crystal & space group & case & functional & electron affinity [eV] \\
\hline
Sr$_{3}$ZnCoO$_{6}$ (strontium zinc cobalt oxide) & C2/c, no. 15 & (0 0 1) surface plane, O termination above Sr, from the bulk band edges & hybrid DFT (HSE06) & 2.8 \\
V$_{5}$S$_{8}$ (vanadium sulfide) & C2/m, no. 12 & (1 0 0) surface plane, VS$_{2}$ termination above VS$_{2}$, from the bulk band edges & DFT (r2SCAN) & 5.4 \\
Na$_{3}$GaS$_{3}$ (sodium gallium sulfide) & P2$_{1}$/c, no. 14 & (0 0 1) surface plane, S termination above Na, from the bulk band edges & DFT (r2SCAN) & 1.9 \\
GaVO$_{4}$ (gallium vanadium oxide) & I$\bar{4}$, no. 82 & (1 1 2) surface plane, O termination above 2 O, from the bulk band edges & hybrid DFT (HSE06) & 4.8 \\
Mg$_{2}$ScTaO$_{6}$ (magnesium scandium tantalum oxide) & R3, no. 146 & (11$\bar{2}$0) surface plane, O termination above O and O, from the bulk band edges & DFT (r2SCAN) & 2.5 \\
wurtzite-derived Mg$_{2}$PN$_{3}$ (1 0 0) & - & Mg termination above N, from the bulk band edges & hybrid DFT (HSE06) & -0.8 \\
NaLaNiWO$_{6}$ (0 1 0) & P2$_{1}$/m, no. 11 & a half-occupied layer of O termination above NaLaNiWO$_{2}$, from the bulk band edges & hybrid DFT (HSE06) & 2.9 \\
ordered Cd$_{0.5}$Zn$_{0.5}$SiAs$_{2}$ (0 0 1) & I$\bar{4}$, no. 82 & a half-occupied layer of As termination above ZnSi, from the bulk band edges & hybrid DFT (HSE06) & 4.0 \\
Y$_{3}$GaO$_{6}$ (yttrium gallium oxide) & Cmc2$_{1}$, no. 36 & (1 1 0) surface plane, O termination above Y, from the bulk band edges & hybrid DFT (HSE06) & 0.8 \\
Tutton salt Tl$_{2}$Zn(SO$_{4}$)$_{2}$·6H$_{2}$O (0 1 0) & - & O termination above H, from the bulk band edges & hybrid DFT (HSE06) & 1.4 \\
BiF$_{3}$ (bismuth fluoride) & Pnma, no. 62 & (0 0 1) surface plane, F (out of 3 F) termination above 2 F (out of 3 F) and Bi, from the bulk band edges & DFT (r2SCAN) & 2.9 \\
Ag$_{2}$GeO$_{3}$ (0 1 0) & P2$_{1}$2$_{1}$2$_{1}$, no. 19 & O termination above O and AgGe, from the bulk band edges & hybrid DFT (HSE06) & 5.0 \\